First-principles data

ωB97M-V//r²SCAN+rVV10 gives the reaction [C2H3O2]* + AlMe3 → Me* + [C2H3O2]AlMe2* (AlMe3 = trimethylaluminium) at a full inhibitor layer of acetic acid (bound by AcOH + OH* → C2H3O2* + H2O; 5.4 per nm²), less one molecule per cell, on amorphous Al₂O₃ surface bearing 7.2 OH groups per nm² (slab cell with a surface area of 1.11 nm²) (remark: not checked against measurements; a chelated product may be lower; one patch of a glass that a learned potential made; other bonds change too; the reference layer relaxed to a lower form; the slab has a lower form) an adsorbed-product state energy with respect to the isolated reactants of -0.44 eV. optB88-vdW//r²SCAN+rVV10 predicts that the reaction O-H* + Hf(NMe2)4 → O-Hf(NMe2)3* + HNMe2 (Hf(NMe2)4 = tetrakis(dimethylamido)hafnium) at a full inhibitor layer of (dimethylamino)trimethylsilane (bound by SiMe3(NMe2) + H* → SiC3H9* + C2H7N; 2.5 per nm²) on disordered RuO2 layer on Ru(0001), with 3.8 OH per nm² (a model of ruthenium's native oxide) (1.57 nm² cell) (remark: not checked against measurements; a surface atom is drawn up, over an unknown barrier; its electronic state is in doubt; one patch of a glass that a learned potential made; the separated products may be too high) has an E(separated products) − E(separated reactants) of -0.25 eV. rev-vdW-DF2 predicts that the reaction Mo(NH)Br2* + H* → Mo(NH)Br* + HBr* on Mo/N-terminated β-Mo2N(001) (remark: this method puts whole depositions too far uphill) has a surface reaction energy ΔE, each adsorbate in its own cell of 1.58 eV. RPBE//rev-vdW-DF2 gives the elementary step CH₃CH₂CH₂C* → CH₃CH₂CHC* + H* on the Al-terminated (110) surface of γ-TiAl (remark: not checked against measurements) a surface reaction energy ΔE, each adsorbate in its own cell of 0.09 eV. r²SCAN+rVV10//rev-vdW-DF2 gives protonation of adsorbed acac by H₂O* to form Hacac* and OH* on Rh(211) (Hacac: acetylacetone (enol), acac: acetylacetonate) (remark: not checked against measurements; the slab's lower magnetic state isn't used) a surface reaction energy ΔE, each adsorbate in its own cell of -0.24 eV. optB88-vdW//r²SCAN+rVV10 predicts that the reaction O-H* + Mo(NMe2)4 → O-Mo(NMe2)3* + HNMe2 (with further changes of bonds; Mo(NMe2)4 = tetrakis(dimethylamido)molybdenum) on amorphous Ta2O5 with 4.7 OH per nm² (1.27 nm² cell) (remark: not checked against measurements; one patch of a glass that a learned potential made; other bonds change too; the path was followed in a higher electronic state; the slab has a lower form) has an adsorbed-product state energy with respect to the isolated reactants of -3.35 eV and a product desorption energy of 0.97 eV. HSE06-D3(BJ)//r²SCAN+rVV10 gives the reaction OH* + OctPO3H2 → C8H18O3P* + H2O (OctPO3H2 = octylphosphonic acid) on amorphous SiO₂ surface bearing 4.1 OH groups per nm² (slab cell with a surface area of 2.90 nm²) (remark: not checked against measurements; one patch of a glass that a learned potential made; the slab has a lower form) an adsorbed-product state energy with respect to the isolated reactants of -1.41 eV, an E(separated products) − E(separated reactants) of -1.31 eV and a product desorption energy of 0.09 eV. optB88-vdW//rev-vdW-DF2 predicts that the reaction Al(Me-amd)* → Al* + Me-amd* on Al/Co-terminated CoAl(110) (Me-amd: N,N'-dimethylacetamidinate) (remark: this method puts whole depositions too far uphill) has a surface reaction energy ΔE, each adsorbate in its own cell of 0.68 eV. HSE06-D3(BJ)//r²SCAN+rVV10 predicts that the reaction [C4H4N]* + HfCl4 → Cl* + [C4H4N]HfCl3 at a full inhibitor layer of pyrrole (bound by pyrrole + OH* → C4H4N* + H2O; 3.3 per nm²) on amorphous HfO₂ surface bearing 6.7 OH groups per nm² (slab cell with a surface area of 1.19 nm²) (remark: not checked against measurements; one patch of a glass that a learned potential made; other bonds change too) has an E(separated products) − E(separated reactants) of -0.08 eV. RPBE//rev-vdW-DF2 gives CCHCHCC* → CHCC* + CHC* on Mo(110) (remark: not checked against measurements) a surface reaction energy ΔE, each adsorbate in its own cell of -0.21 eV. optB88-vdW//rev-vdW-DF2 predicts that the reaction Ti(NH3)I* → Ti(NH2)I* + H* on N/Ti-terminated TiN(100) (remark: this method puts whole depositions too far uphill) has a surface reaction energy ΔE, each adsorbate in its own cell of -0.85 eV. PBE0-D3(BJ) on r²SCAN+rVV10 geometries predicts that the reaction Si-H + HF → Si-F + H2 of one molecule with one Si-H bond in hydrogenated amorphous silicon carbide (SiC:H) with 42% H (modelled as Si40C44H60) (at one 1.51 Å bond picked as typical, with the attacked Si bonded to 1 H and 3 C, and the leaving H to 1 Si) (remark: the same calculation in r2SCAN+rVV10 missed its lab check on reaction energies; the glass is a bond-switching model) has a reaction energy (relative to the gas-phase molecule and pristine glass, by-product in the gas phase, negative if exothermic) of -1.16 eV. rev-vdW-DF2 predicts that the reaction TiCp2* → Ti(Cp)* + (Cp)* on Si-terminated C54-TiSi2(111) (remark: this method puts whole depositions too far uphill; the surface itself rearranges) has a surface reaction energy ΔE, each adsorbate in its own cell of -0.81 eV. RPBE//rev-vdW-DF2 predicts that the reaction Ir(cod)* → Ir(cyclo[CCH2CH2CHCHCH2CH2CH])* + H* on Ir(111) (cod: 1,5-cyclooctadiene) (remark: this method puts whole depositions too far uphill) has a surface reaction energy ΔE, each adsorbate in its own cell of 0.31 eV. rev-vdW-DF2 predicts that Al(N(CH₃)₂)(C₂H₅)₂(ad) dissociation to Al(C₂H₅)₂(ad) + N(CH₃)₂(ad) over Al₃Ta(110) (Al termination) (remark: this method puts whole depositions too far uphill) has a surface reaction energy ΔE, each adsorbate in its own cell of 0.36 eV. optB88-vdW//rev-vdW-DF2 predicts that the reaction CH2NH* → CH2N* + H* on Al/Ni-terminated NiAl(110) (remark: not checked against measurements) has a surface reaction energy ΔE, each adsorbate in its own cell of -0.26 eV. r²SCAN+rVV10 gives the reaction Hf(OtBu)4 → C16H35HfO4* + H* (by C-H scission; Hf(OtBu)4 = tetrakis(tert-butoxo)hafnium) at a full inhibitor layer of (dimethylamino)trimethylsilane (bound by SiMe3(NMe2) → SiC5H14N* + ½ H2; 1.9 per nm²), less one molecule per cell, on bare Ru(0001) (1.57 nm² cell) (remark: not checked against measurements; the inhibitors move aside, over an unknown barrier) an adsorbed-product state energy with respect to the isolated reactants of -1.45 eV. optB88-vdW//rev-vdW-DF2 gives the reaction Sc(N(CH3)2)2* + H* → Sc(N(CH3)2)* + HN(CH3)2* on Al/Sc-terminated Al3Sc(111) (remark: this method puts whole depositions too far uphill) a surface reaction energy ΔE, each adsorbate in its own cell of 0.78 eV. ωB97M-V//r²SCAN+rVV10 predicts that the reaction GeH3* → GeH* + H2(g) (elimination from an adsorbed fragment; the group's H leaves with one of its own H atoms) at the two atoms of one dimer (Ge-GeH3 and Ge-H) on otherwise H-covered Ge(001)-2×1 (2.56 nm² cell) (remark: not checked against measurements; the surface rearranged as it relaxed) has a ΔE_rxn (separated products) of 1.35 eV, an energy change of reaction up to the adsorbed products of 1.30 eV and an E_des of the gaseous product of 0.05 eV. r²SCAN+rVV10//rev-vdW-DF2 gives the reaction Ta((CH3)3CN)(N(CH3)2)* → Ta(N(CH3)2)* + (CH3)3CN* on Si-terminated TaSi2(10-12) (remark: this method puts whole depositions too far uphill) a surface reaction energy ΔE, each adsorbate in its own cell of 0.43 eV. RPBE//rev-vdW-DF2 gives the surface reaction cyclo[C(CH₂CH₃)(SiI₂)CHCHCHCH](ads) → EtCp(ads) + SiI₂(ads) on Ni-terminated δ-Ni₂Si(100) (b < a < c setting) (remark: not checked against measurements; a bond is so stretched that an adsorbate may be little more than its pieces) a surface reaction energy ΔE, each adsorbate in its own cell of -0.49 eV. rev-vdW-DF2 gives CH₃NCH(a) → CH₃NC(a) + H(a) on IrAl(110)-Al/Ir (remark: not checked against measurements) a surface reaction energy ΔE, each adsorbate in its own cell of -0.20 eV. RPBE//r²SCAN+rVV10 gives the reaction C (adatom) + Ge (top layer) → C (top layer) + Ge (adatom) (an adatom's exchange into the top layer) on clean Si(001)-2×1, with its top layer of Ge (2.36 nm² cell) (remark: not checked against measurements) an E_rxn of -1.18 eV and a reaction energy for forming the product at the most favourable site found of -1.42 eV. optB88-vdW//rev-vdW-DF2 gives H transfer from Cu(acac)2* to the Cu(111) surface to give Cu(CH₃C(O)CHC(CH₂)O)(acac)* + H* (acac: acetylacetonate) (remark: this method puts whole depositions too far uphill) a surface reaction energy ΔE, each adsorbate in its own cell of 0.27 eV. RPBE//rev-vdW-DF2 predicts that MoH₂* + H* → MoH* + H₂* on Si-terminated tetragonal MoSi₂(112) (remark: this method puts whole depositions too far uphill) has a surface reaction energy ΔE, each adsorbate in its own cell of 0.83 eV. rev-vdW-DF2//r²SCAN+rVV10 predicts that the reaction O-H* + Ru(C6H6)(chd) → O-Ru(C6H6)(chd·H)* (Ru(C6H6)(chd) = (benzene)(1,3-cyclohexadiene)ruthenium) on Cu₂O(100) slab with 5.6 bridge-bonded OH per nm² (native Cu oxide model) (slab cell with a surface area of 1.43 nm²) (remark: not checked against measurements) has an adsorbed-product state energy with respect to the isolated reactants of 0.01 eV. rev-vdW-DF2 predicts that H₂O* ⟶ OH* + H* at the Si-terminated (011) facet of IrSi (lattice constants b < a < c) (remark: not checked against measurements) has a surface reaction energy ΔE, each adsorbate in its own cell of -0.89 eV. optB88-vdW//rev-vdW-DF2 predicts that the elementary step Al(CH₃CH(CH₃)O)Cl* → CH₃CH(CH₃)O* + AlCl* on Al₃Ti(110) (Al termination) (remark: this method puts whole depositions too far uphill) has a surface reaction energy ΔE, each adsorbate in its own cell of 0.57 eV. optB88-vdW//rev-vdW-DF2 predicts that the reaction CHNH* → CNH* + H* on Si-terminated ZrSi2(021) (axes c < a < b) (remark: not checked against measurements) has a surface reaction energy ΔE, each adsorbate in its own cell of 0.30 eV. r²SCAN+rVV10//rev-vdW-DF2 predicts that the reaction cyclo[CCCHCHCHCH]* → CHCHCHCHCC* on Si-terminated tetragonal WSi2(112) (remark: not checked against measurements; the surface itself rearranges) has a surface reaction energy ΔE, each adsorbate in its own cell of 0.67 eV. r²SCAN+rVV10 predicts that the reaction Si-CH3 + HF → Si-F + CH4 of one molecule with one Si-CH3 bond in OSG network (SiCOH) of composition Si₃₀C₁₀O₅₅H₃₀ with a third as many CH3 groups as silicon atoms (at one 1.84 Å Si–C linkage selected for a low-energy saddle point, target Si bonded to 3 O and 1 C, leaving C to 3 H and 1 Si, with Si–C–X angles of 110°, 111° and 112°) (remark: this method missed its lab check on reaction energies; the glass is a bond-switching model) has a reaction energy (relative to the gas-phase molecule and pristine glass, by-product in the gas phase, negative if exothermic) of -1.66 eV. rev-vdW-DF2//r²SCAN+rVV10 predicts that the reaction Mo(CO)6 → Mo(CO)5* + CO on H-terminated Si₀.₅Ge₀.₅(100)-(2×1) (one H per dimer atom) (slab cell with a surface area of 1.22 nm²) (remark: not checked against measurements; one random arrangement of the alloy) has an adsorbed-product state energy with respect to the isolated reactants of 0.33 eV, an E(separated products) − E(separated reactants) of 0.52 eV and a product desorption energy of 0.19 eV.